DFT results

crystal & symmetry & system & theory & remark & result \\
\hline
layered hexagonal GaN with Ge donors on 12.5% of the cation sublattice and compensating metal-site vacancies on 4.17% of it, flat layers imposed & - & stress-free, one quasi-random Ga40Ge6N48 cell & HSE06 on r²SCAN+rVV10 geometries & not checked against measurements & energy relative to the wurtzite-type (B4) structure 425.6 meV per formula unit \\
wurtzite GaN & P63mc & Pt on Ga's site, net spin 2 μB at charge -1 and 1 μB at charge -2 & HISS & - & configuration coordinate displacement ΔQ for the -1/-2 transition 5.09 amu^½ Å; ΔR$_{max}$ between charge states -1 and -2 0.35 Å \\
C at the Rh(111)/α-quartz SiO$_{2}$(0001) coincidence interface with O-terminated SiO$_{2}$ & - & one solute atom per 0.81 nm², matched at 13:4 surface cells, rotated by 13.9°, SiO2 strained by -1.5% and -1.5% & r²SCAN & not checked against measurements; an idealized interface, with no sites tried inside the SiO2 & impurity segregation energy at the preferred site with respect to an interstitial position in bulk Rh (negative = exothermic) -0.79 eV \\
AlN(0001), with NH2 on three in four of the top Al atoms and NH3 on the rest & - & reaction N-H* + Hf(MeCp)2Me(OMe) → N-Hf(MeCp)2Me* + MeOH (with that N pulled off the surface, so that the unit has no bond to the surface; Hf(MeCp)2Me(OMe) = methoxo(methyl)bis(methylcyclopentadienyl)hafnium), 1.00 nm² cell, gas at 10 Pa & transition-state theory on HSE06-D3(BJ)//r²SCAN+rVV10 & r2SCAN+rVV10 missed its lab check on sticking probabilities; a higher saddle may lie on the way; the polar slab has an unscreened field; with estimated vibrations & log10[k(250 °C)/s⁻¹] for the adsorbed precursor state reacting -11.5 \\
hydrogenated amorphous silicon-carbon alloy (a-SiC:H) with 42 at.% H (model composition Si$_{40}$C$_{44}$H$_{60}$) & - & one N2 molecule & r²SCAN on r²SCAN+rVV10 geometries & not checked against measurements; the glass is a bond-switching model; in some cells the top is approximate, as no saddle converged & median activation energy of permeability for 5 model cells (peak of the lowest-barrier path across the glass, gas-phase reference) 2.23 eV; energy barrier for diffusion along the easiest path through the glass (highest point minus lowest-energy site, median of 5 supercells) 1.86 eV \\
amorphous SiO2 with 4.1 OH per nm² & - & reaction O-H* + Ru(C6H6)(chd) → O-Ru(C6H6)(chd·H)* (Ru(C6H6)(chd) = (benzene)(1,3-cyclohexadiene)ruthenium), 1.45 nm² cell & optB88-vdW//r²SCAN+rVV10 & r2SCAN+rVV10 missed its lab check on barriers; a lower path may exist; one patch of a glass that a learned potential made; the slab has a lower form & activation barrier from the adsorbed state 0.76 eV; ΔE‡ relative to the separated reactants -0.52 eV \\
Si–O bond cleavage in SiF$_{3}$-OSiH$_{3}$ (SiO$_{2}$ cluster model) by HF with acetic acid in aqueous solution & - & 3 further explicit waters, etchant at 1 mol/L, its parts already together, associative path & ωB97M-V/C-PCM//B3LYP-D4 & this method missed its lab check & complexation free energy at 25 °C (reactant complex minus separated reactants) 30.8 kJ mol⁻¹; relative Gibbs energy of TS1 (Si-F bond forming and H transfer, 25 °C, separated reactants taken as zero) 38.7 kJ mol⁻¹; free-energy difference at 25 °C (first intermediate, an adduct, minus separated reactants) 18.3 kJ mol⁻¹; relative free energy ΔG of transition state 2 (Si–O bond making accompanied by 2 H transfers) at 25 °C with the separated reactants taken as zero 28.0 kJ mol⁻¹; second-intermediate free energy referenced to the free reactants (adduct, 25 °C) 2.9 kJ mol⁻¹; ΔG(separated reactants → Si-O cleavage TS3) at 25 °C 31.7 kJ mol⁻¹ \\
Pt vacancy on Al/Pt-terminated fluorite PtAl2(110) & - & ideal cut & RPBE & the same calculation in r2SCAN missed its lab check on pure metals' adatoms; a lower path may exist; may not be converged with the cell's size; this ideal face wouldn't be stable in equilibrium & E$_{m∥}$, migration barrier in the [-110] direction 1.42 eV; activation energy for diffusion along [-110] (formation + migration), stoichiometric crystal at 300 °C 2.34 eV \\
Ce-doped t-HfO$_{2}$ (P42/nmc, 12.5% Ce on cation sites) & - & clamped to the polar phase's (001) plane at +2% biaxial strain, in its own lowest orientation, one quasi-random Hf28Ce4O64 cell & LDA & not checked against measurements; the tetragonal cell is distorted, and is tetragonal only on average & tr(ε$_{∞}$)/3 5.25 \\
chlorine-terminated m-HfO$_{2}$(-111) with a Cl surface density of 9.2 nm⁻² & - & reaction Hf(dmae)* + Cl* + Hdmae(g) → Hf(dmae)2* + HCl(g) (dmae = 2-dimethylaminoethoxide) at a top Hf atom (originally bonded to 4 O and 3 Cl), 1.31 nm² cell & RPBE//r²SCAN+rVV10 & not checked against measurements; includes the strain of a crowded layer; may include a rearrangement of the surface & reaction energy of ligand uptake 0.46 eV \\
amorphous InGaZnO4 & - & Ga atom (bonded to 5 O; 3.41 Å from the defect) at interstitial H (charge -1; as H on metal; nearest metals Zn at 1.6 Å, Zn at 1.8 Å, In at 2.7 Å, In at 2.7 Å and Zn at 3.2 Å) & r²SCAN & such values missed their lab check; a learned potential made the glass; usually not the lowest form at this charge; includes a lasting rearrangement of the glass; the sign means little, as η is near 1 & ⁷¹Ga quadrupolar coupling constant C_Q 8.1 MHz; asymmetry η$_{Q}$ of the quadrupole coupling tensor 1 \\
the gas-phase protolysis SiBr4 + N2H4 → SiBr3NHNH2 + HBr & - & - & transition-state theory with Eckart tunneling on ωB97M-V//ωB97X-D3(BJ) & this method missed its lab check on rates & log10 k at 100 °C (high-pressure limit, k in cm³ molecule⁻¹ s⁻¹) -19.5; log10 k at 200 °C (high-pressure limit, k in cm³ molecule⁻¹ s⁻¹) -18.4; log10 k at 300 °C (high-pressure limit, k in cm³ molecule⁻¹ s⁻¹) -17.7; log10 k at 400 °C (high-pressure limit, k in cm³ molecule⁻¹ s⁻¹) -17.2 \\
TiSi$_{2}$O$_{6}$ in the amorphous state & - & one H2 molecule & transition-state theory on r²SCAN on r²SCAN+rVV10 geometries & not checked against measurements; a learned potential made the glass; uncertain by an order of magnitude or more; a real film may be far more permeable & log10 P (P in mol m⁻¹ s⁻¹ Pa⁻¹, dilute gas, 25 °C, median of 5 cells) -21.9; log10 P (P in mol m⁻¹ s⁻¹ Pa⁻¹, dilute gas, 200 °C, median of 5 cells) -18.6; log10 P (P in mol m⁻¹ s⁻¹ Pa⁻¹, dilute gas, 400 °C, median of 5 cells) -16.9; log10 P (P in mol m⁻¹ s⁻¹ Pa⁻¹, dilute gas, 900 °C, median of 5 cells) -15.1 \\
the (11-27)[1-100] symmetric tilt grain boundary in hcp Hf & - & - & r²SCAN & not checked against measurements & perfect-crystal cleavage energy for the planes of the boundary 4.30 J m-2 \\
bare Ru(0001) & - & reaction [C4H7O]* + HfI4 → I* + [C4H7O]HfI3* at a full inhibitor layer of butanal (bound by butanal → C4H7O* + ½ H2; 3.8 per nm²), 1.57 nm² cell & rev-vdW-DF2//r²SCAN+rVV10 & not checked against measurements & ΔE, separated reactants → adsorbed products -1.45 eV \\
wurtzite beryllium monoxide & - & Cl dopant on an O site ($\mathrm{Cl_{O}}$), charge +1 & HSE06 (partly with r²SCAN force constants) + T-matrix & not checked against measurements; the defect's scattering is probably a little low; a weak resonance can come from the cell's size & frequency of resonant phonon scattering 7.7 THz \\